Calculated properties

crystal  case  functional  remark  harmonic vibrational frequency (intensity-weighted average) [cm^-1]
amorphous SiO2 with 4.1 OH per nm²  band of the bend of OH bonded to Si (the 4th highest in wavenumber of 4 such; 4 modes per cell) at the reacting site before the step O-H* + HfCl4 → O-HfCl3* + HCl, 1.5 nm² cell  rev-vdW-DF2  such values missed their lab check in r2SCAN+rVV10; one small patch, and a learned potential made the glass  861
H-covered Si(110)  band of the bend of GeH bonded to Ge and two Si (4 modes per cell) at the reacting site before the step H* + H* → H2(g) (at two bonded surface atoms (Ge-H and Ge-H)), 1.3 nm² cell  DFT-PBEsol  -  552